Calculated properties

r²SCAN+rVV10 gives a loss peak (mostly the Si-H stretch of SiH bonded to three Si) in the infrared difference spectrum (after less before, reacting groups only, field normal to the surface, 20 cm-1 line width) of the step Si-H* + SiMe3(NMe2) → Si-SiMe3* + HNMe2 on H-terminated Si(110) (one H per surface Si atom) (simulation cell of 1.3 nm²) (remark: the product may have lower forms) an ω<sub>harm</sub> of 2147 1/cm.
rev-vdW-DF2 predicts that the band of the bend of OH bonded to Si (mixed with the Si-O stretch of OH bonded to Si; the 3rd highest in wavenumber of 3 such; 2 modes per cell) at the reacting site before the step O-H* + SiH3(NiPr2) → O-SiH3* + HNiPr2 on amorphous SiO<sub>2</sub> with 4.1 OH/nm² (simulation cell of 1.5 nm²) (remark: such values missed their lab check in r2SCAN+rVV10; one small patch, and a learned potential made the glass; less sure, as it couples to atoms that were held) has an intensity-weighted harmonic frequency ΣI_iω_i/ΣI_i of 847 1/cm.